Computed values

RPBE run on Zr at the coincidence interface of Mo(110) with TiN(001), one solute atom per 0.84 nm², matched at 12:10 surface cells, rotated by 26.2°, TiN strained by -1.9% and -4.1% (remark: not checked against measurements; an idealized interface, with no sites tried inside the TiN) finished: segregation energy at the preferred site with respect to the substitutional position in bulk Mo (negative = exothermic) = -0.77 eV
r²SCAN run on cubic gallium arsenide, defect pair of a substitutional Zn impurity at the Ga site and a missing As atom (ZnGa–VAs), total magnetic moment 0 μB for q = +2 and 1 μB for q = +1 (remark: one charge is never the lowest (negative U); this method missed its lab check) finished: (2+/+) thermodynamic transition level above the valence band edge = 0.23 eV, (2+/+) thermodynamic transition level below the conduction band edge = 0.72 eV
RPBE//r2SCAN+rVV10 run on six-coordinate site of α-AlF3(01-12), reaction Al* + 3 F* + HNMe2(g) → Al vacancy + AlF2(NMe2)(g) + HF(g) at a top Al atom (originally bonded to 6 F), surface area of 1.92 nm² per cell (remark: r2SCAN+rVV10 missed its lab check on which materials etch) finished: net reaction energy per atom removed = 4.24 eV
PBEsol on r2SCAN geometries run on Mo3Si (Pm-3n), Ag on Mo's site (remark: not checked against measurements) finished: Ag impurity formation energy, referenced to bulk Ag and bulk Mo = 3.00 eV
GGA-PBEsol run on Cl diffusion along the Σ5 (310)[001] symmetric tilt grain boundary in bcc W (remark: the same calculation in r2SCAN missed its lab check) finished: segregation energy from the energetically most favorable site in bulk tungsten (negative if exothermic) = -1.87 eV
r²SCAN run on diniobium nitride (P-31m), substitutional In impurity at the N site (InN), most stable of the symmetry-inequivalent sites finished: partial charge on indium from Bader analysis = -0.99 e, local magnetic moment on In = 0 Bohr magnetons, trace of the relaxation volume tensor = 24.7 Å3, shortest indium-niobium distance = 2.55 Å, shortest indium-nitrogen distance = 3.17 Å
r2SCAN-D4/SMD//B3LYP-D4 run on Ti-O bond-breaking step in the wet etch of Ti(OH)3-OSi(OH)3 (cluster model of Ti silicate) by aqueous HF with H3O⁺, via initial addition of the incoming ligand to the metal, 1 M etchant as a preformed complex, 3 added explicit waters (remark: this method missed its lab check; a structure keeps a stray imaginary mode; includes the metal's uptake of water; the metal may hold too few waters; forms with a further bridge, which can be much lower, were left out) finished: Gibbs free energy of the second transition state (H transfer) relative to the separated reactants at 25 °C = -38.9 kJ/mol
ωB97M-V/C-PCM//B3LYP-D4 run on Si–Ge bond cleavage in Si(GeH3)(OH)2-GeH3 (a cluster model of SiGe) by F⁻ in aqueous solution, explicit solvation by 4 further H2O, 1 mol dm⁻³ etchant, by an associative mechanism (remark: this method missed its lab check) finished: complexation free energy at 25 °C (reactant complex minus separated reactants) = 7.1 kJ/mol, ΔG_TS1 relative to the sum of the isolated reactants (Si–F bond making, T = 25 °C) = 23.6 kJ/mol, relative Gibbs energy of intermediate 1 (adduct, 25 °C, separated reactants = 0) = 8.7 kJ/mol, ΔG_TS2 relative to the free reactants (Si-Ge breaking, T = 25 °C) = 12.2 kJ/mol, ΔG(separated reactants → Int2) at 25 °C, with the bond cleaved and a new substituent on the central atom = -8.3 kJ/mol, ΔG‡ for H transfer via TS3 measured from the separated reactants at 25 °C = 3.9 kJ/mol
transition-state theory on rev-vdW-DF2 on r2SCAN+rVV10 geometries run on amorphous GeSe2, one H2O molecule (remark: not checked against measurements; a learned potential made the glass; may hold only below about 10^3 Pa; uncertain by an order of magnitude or more; a real film may be far more permeable; in some cells a lower path may be missing, or the top is approximate, as no saddle converged, or one of the path's saddles is unconfirmed, so the barrier may be too low) finished: lg P at 25 °C (permeability P in mol/(m·s·Pa), dilute permeant, median over 5 cells) = -16.5
harmonic transition-state theory on r2SCAN+rVV10//rev-vdW-DF2 run on CH3CH2OH* → CH2CH2OH* + H* on Ir(111) already carrying 2.9 × 10¹⁴ PF3/cm², in-plane cell area 1.03 nm² (remark: the same calculation in rev-vdW-DF2 missed its lab check on clean surfaces' barriers) finished: log10 of the rate constant of the forward reaction in s⁻¹ at 200 °C = 6.8, log10 of the rate constant of the forward reaction in s⁻¹ at 300 °C = 7.6, log10 of the rate constant of the forward reaction in s⁻¹ at 400 °C = 8.2, common logarithm of the rate constant of the back reaction in s⁻¹ per site, at 300 °C and unit coverages = 5.6
r2SCAN+rVV10 with HSE06 band edges run on CdMg3Te4 (P-43m), interstitial As atom (As_{i}), chemically ordered alloy, growth conditions giving the lowest formation energy, Δμ(As) = 0 eV with respect to elemental As (remark: a lower state may be missing; not checked against measurements) finished: defect formation energy at mid-gap = 2.50 eV
r2SCAN+rVV10 run on substrate-free Hf0.5Zr0.5O2 film with a thickness of 6 cation layers, cut parallel to the (001) plane of the polar Pca21 crystal, c as polar axis, alternating Hf and Zr planes, 1×2 cell, positive face terminated by 2 OH⁻ and negative face by 2 H⁺, 1 Ca for Hf with 1 O vacancy per cell of 53 Å², dopants in the mid-slab layers (remark: not checked against measurements; includes a rearrangement of a face) finished: energy of solution per Ca ion, rock-salt CaO taken up, monoclinic HfO2 given off = 0.149 eV per Ca
r2SCAN+rVV10 run on fluorinated (010)-oriented beta-phase Ga2O3, fluorine areal density 11.6×10¹⁴ cm⁻², ligand transfer F* + Si(CH3)3(NMe2) → NMe2* + SiF(CH3)3, which hands NMe2 to a top Ga atom (originally bonded to 3 F and 2 O), surface area of 1.37 nm² per cell (remark: the surface is metastable, as it has a lower form) finished: r(N-Ga) at the TS, bond formed = 1.92 Å, r(Si-F) at the TS, bond formed = 1.79 Å, r(Si-N) at the TS, bond broken = 2.59 Å, F–Ga distance at the saddle point, shorter of two bonds broken by the reaction = 1.89 Å, F-Ga distance at the transition state, a bond that the reaction breaks, longer of two = 2.87 Å, ν_imag of the transition state (lower bound) = 82 cm^-1
BEEF-vdW on rev-vdW-DF2 geometries run on clean Pt(111), ordered monolayer of the alkyne C10H18 (R-C≡CH → RCC* + ½ H2, R = octyl) (remark: this kind of calculation missed its lab check) finished: surface coverage that minimizes the energy per molecule (out of 3.75, 4.28 and 5) = 3.75 molecules/nm²
optB88-vdW//rev-vdW-DF2 run on SiH3Cl adsorbed on Ru/Si-terminated CsCl-type RuSi(110) precovered with 2.1 tmm per nm², 0.97 nm² cell, tmm: trimethylenemethane (remark: the same calculation in rev-vdW-DF2 missed its lab check on clean surfaces; it may split as it lands) finished: adsorption energy E_ads (negative = bound) = -1.59 eV
GGA-PBEsol run on N diffusion along the coincidence interface of Ru(0001) with O-terminated α-quartz SiO2(0001), 13:4 lattice match, 13.9° rotation, strains of -0.9% and -0.9% in SiO2 (remark: the same calculation in r2SCAN missed its lab check; an idealized interface; some host atoms leave their sites in the lowest form) finished: energy barrier for interstitial nitrogen migration parallel to [2-1-10] = 2.20 eV, energy barrier for interstitial nitrogen migration parallel to [01-10] = 2.20 eV
LAK on r2SCAN geometries run on amorphous indium gallium zinc oxide with an atomic ratio of In:Ga:Zn = 3:1:2, metal with a share of the trapped electrons at an O vacancy (charge 0) (remark: such values missed their lab check, which had only other elements; a learned potential made the glass; some sites may ionize in a larger cell; some sites include a lasting rearrangement of the glass) finished: mean abs(C_Q) of ¹¹⁵In over 31 sites where the atom is In = 238 MHz, ¹¹⁵In nuclear quadrupole coupling constant C_Q (absolute value, minimum over 31 indium sites) = 100 MHz, max abs(C_Q) for ¹¹⁵In over 31 sites where that atom is In = 571 MHz, SD (1σ) of abs(C_Q) for ¹¹⁵In over 31 In sites = 106 MHz, mean abs(C_Q) of ¹¹⁵In bonded to 3 O (6 sites) = 315 MHz, mean abs(C_Q) of ¹¹⁵In bonded to 4 O (14 sites) = 242 MHz
r2SCAN+rVV10 run on Ca adatom on free-standing O-doped 1H-WSe2 monolayer (one upper-face Se replaced by O), binding site reached from above, in-plane periodic sheet, 81 atoms per cell excluding the adatom (remark: the spin state depends on the k-mesh) finished: highest occupied molecular orbital (HOMO) energy with respect to the vacuum on the atom's side of the sheet = -3.50 eV, absolute LUMO level on the vacuum scale, atom side = -3.40 eV
r2SCAN molecular dynamics run on β-Si3N4(0001) with 6.0 NH2 and 6.0 NH per nm², after adding 5.3 HCl per nm², one impact of a neutral 25 eV Ar atom, incident along the normal, aimed at a point 0.1 Å from the highest Si atom, on a line that passes 1.22 Å from H 4.1 Å above the top and 0.33 Å from H 3.1 Å above the top, slab at 0 K, depths below the host's highest atom, negative above it (remark: the total energy wasn't well conserved; one trajectory, not a mean) finished: total kinetic energy of the slab atoms after 1.2 fs = 0.00 eV, total kinetic energy of the slab atoms after 7.1 fs = 0.00 eV, total kinetic energy of the slab atoms after 13 fs = 0.02 eV, total kinetic energy of the slab atoms after 19 fs = 0.65 eV, total kinetic energy of the slab atoms after 24 fs = 3.67 eV, total kinetic energy of the slab atoms after 26.5 fs = 6.39 eV
r2SCAN ΔSCF on r2SCAN+rVV10 geometries run on O-precovered Ru(0001) (0.25 ML, hcp sites, 2×2), C atom (bonded to H and 2 C, and to Ru of the surface; C-C 1.44 to 1.45 Å, C-surface Ru 2.40 Å) of intact adsorbed CpH, adsorbed at a surface density of 0.99 × 10¹⁴ per cm² (remark: not checked against measurements; a bond of the surface opens) finished: core-level C 1s binding-energy shift (relative to C bonded to H and 2 C in gaseous CpH, 1.35 and 1.46 Å from its heavy neighbours, after adding the adsorbate-free surface's work function) = -0.80 eV, initial-state part of the C 1s shift (relative to C bonded to H and 2 C in gaseous CpH, 1.35 and 1.46 Å from its heavy neighbours, after adding the adsorbate-free surface's work function) = 2.39 eV, final-state (screening) part of the C 1s shift (relative to C bonded to H and 2 C in gaseous CpH, 1.35 and 1.46 Å from its heavy neighbours, after adding the adsorbate-free surface's work function) = -3.19 eV
r²SCAN run on amorphous In-Ga-Zn oxide (In:Ga:Zn = 1:3:6), O atom (bonded to 1 In and 2 Zn at 1.84 to 2.05 Å), defect-free, quenched sample 8 (remark: such values missed their lab check; a learned potential made the glass) finished: NQCC C_Q for ¹⁷O = 5.14 MHz, EFG tensor asymmetry = 0.61
LDA run on o-ZrO2 (Pca2₁, polar) with 3.12% of O sites vacant and uncompensated, (001) orientation, 0% equibiaxial strain, Zr32O62 simulation cell, homogeneous P reversal via Pbcm, O traversing the metal-ion planes (remark: the same calculation in r2SCAN+rVV10 missed its lab check; real films switch at far lower fields) finished: intrinsic coercive field from max. dE/dP along the path, forward switching = 12.5 MV/cm, intrinsic coercive field from max. dE/dP along the path, backward switching = 12.4 MV/cm
HSE06 at r2SCAN's lattice run on wurtzite AlN (P63mc), B on Al's site next to Si on Al's site, charge +1, C1 symmetry, local vibrational mode: the highest of 4 (remark: may lie within the host's longitudinal optical band) finished: harmonic vibrational wavenumber = 951 cm^-1
TASK on r2SCAN geometries run on R3m InGaZnO4 with W substituted for 6.25% of the Ga atoms (7.7×10²⁰ cm⁻³), Ga, Zn in separate layers, ordered array of neutral dopants, undoped-host r2SCAN cell, site point group 3m, SOC off (remark: not checked against measurements; another form is close in energy, and other methods may prefer it) finished: computed band center of the majority-spin W d states within the gap relative to E_VBM = 2.37 eV, computed lower edge of the majority-spin in-gap W d band relative to the VBM = 2.36 eV, computed majority-spin W d gap-level top, E − E_VBM = 2.37 eV, majority-spin in-gap W d level occupation = 100 %, W character of the majority spin in-gap W d level = 71 %